We ran HSE06 ΔSCF on an O atom (bonded to 3 Hf at 2.12 to 2.34 Å; 3.5 Å from the defect's centre; 2.1 Å into the amorphous HfO2 from the interface) at an O vacancy (charge +2; 4.4 Å into the amorphous HfO2 from the interface) in a stack of amorphous HfO2 film on amorphous In3GaZn2O8 (remark: atoms' shifts narrowly missed their lab check; one small model of the interface; includes a wider rearrangement of the stack; atoms move off their sites; the defect has rebonded away from its first site) and found that its ΔBE(O 1s) vs. the interior mean of defect-free amorphous HfO2 is 0.33 eV.

When an O atom (in a molecule with no bond to the surface; bonded to H and O; accepting an H bond from O) of intact adsorbed H2O2 on hydroxylated α-Al2O3(0001) termination with 15.3 μ-OH/nm² (adsorption density 0.73 nm⁻²) is calculated with r²SCAN ΔSCF on r²SCAN+rVV10 geometries (remark: not checked against measurements; less sure, as electrons probably drifted into a level that the hole pulls down), the ΔEB(O 1s) relative to gas-phase H2O2 (O bonded to H and O) is -1.81 eV and the final-state contribution to the O 1s core-level shift vs. gas-phase H2O2 O bonded to H and O is -1.52 eV.